PBEsol on HSE06 geometries gives the N self-interstitial (N<sub>i</sub>) in wurtzite AlN (space group P6<sub>3</sub>mc, No. 186) (charge +2, spin 1/2, about C1 symmetry, nucleus: Al with 4 N at 1.83 to 1.95 Å, 2.75 Å from the atom with the most spin) a ²⁷Al nuclear quadrupole coupling constant (NQCC) of 17.1 MHz and a spin density integrated over the atom's Voronoi cell of 0.035 electrons.
r2SCAN on HSE06 geometries predicts that an Al monovacancy (VAl) in α-Al<sub>2</sub>O<sub>3</sub> (space group R-3c, No. 167) (charge -2, spin 1/2, about C1 symmetry, nucleus: Al with 6 O at 1.84 to 1.99 Å, 1.99 Å from the atom with the most spin) has a ²⁷Al nuclear quadrupole coupling constant (NQCC) of 3.95 MHz and a spin density integrated over the atom's Voronoi cell of -0.006 electrons.
HSE06 gives the Al–Al complex (AlSi–AlSi) in quartz (SiO<sub>2</sub>) (space group P3<sub>2</sub>21, No. 154) (charge -1, spin 1/2, about C1 symmetry, nucleus: Al with 4 O at 1.70 to 1.81 Å, part of the defect, 1.81 Å from the atom with the most spin) a ²⁷Al nuclear quadrupole coupling constant (NQCC) of 9.74 MHz, an electric field gradient asymmetry parameter of 0.09, a spin density integrated over the atom's Voronoi cell of -0.005 electrons, a site-projected net spin of s character (PAW sphere) of -0.003 electrons and a net p-electron spin within the atom's projector augmented-wave sphere of -0.006 electrons.
DD-PBE0 on HSE06 geometries predicts that Al at the La position (AlLa) in A-type La<sub>2</sub>O<sub>3</sub> (charge +1, spin 1/2, about Cs symmetry, nucleus: Al with 4 O at 1.80 to 1.81 Å, part of the defect, 3.39 Å from the atom with the most spin) has a ²⁷Al nuclear quadrupole coupling constant (NQCC) of 8.04 MHz and a spin density integrated over the atom's Voronoi cell of -0.003 electrons.
HSE06 predicts that Al on Si's site next to Ga on Si's site in diamond cubic Si (space group Fd-3m) (charge -1, spin 1/2, about C3v symmetry, nucleus: Al with 3 Si at 2.41 Å and 1 Ga at 2.60 Å, part of the defect, 2.6 Å from the atom with the most spin) has a ²⁷Al nuclear quadrupole coupling constant (NQCC) of 12.0 MHz, an electric field gradient asymmetry parameter of 0.00, a spin density integrated over the atom's Voronoi cell of 0.255 electrons, a site-projected net spin of s character (PAW sphere) of 0.007 electrons, a net p-electron spin within the atom's projector augmented-wave sphere of 0.079 electrons and an atomic d spin population ρ<sub>d</sub> (PAW sphere) of 0.005 electrons.
HSE06 predicts that Al on Si's site next to a vacancy of C in 4H-SiC (space group P63mc) (4H polytype, charge -2, spin 1/2, on the hexagonal site of Si and the quasi-cubic site of C, about Cs symmetry, nucleus: Al with 3 C at 2.05 to 2.11 Å and 1 Si at 2.64 Å, part of the defect, 2.74 Å from the atom with the most spin) has a ²⁷Al nuclear quadrupole coupling constant (NQCC) of 8.64 MHz, an electric field gradient asymmetry parameter of 0.03, a spin density integrated over the atom's Voronoi cell of 0.097 electrons, a site-projected net spin of s character (PAW sphere) of -0.002 electrons, a net p-electron spin within the atom's projector augmented-wave sphere of 0.008 electrons and an atomic d spin population ρ<sub>d</sub> (PAW sphere) of 0.016 electrons.